Computed values

We ran SevenNet-l3i5 (machine-learned potential) on ZnMgO2(001) (I4_1/amd, No. 141) (film thickness 6.4 Å) and found that its surface energy is 0.67 J/m².